{"formula": "In7PAs6", "sg": "R3m", "case": "+2% axial strain in the [11-20] direction", "xc": "SevenNet-0+D3(BJ) (machine-learned potential)", "atomic volume [A^3/atom]": 28}